r2SCAN gives K₂Mg₂Ge₂O₇ (#162) a ΔE(VB1–VB2) of 0.00 eV.
r2SCAN gives NaHg₂F₅ (#63) a ΔE(VB1–VB2) of 0.12 eV.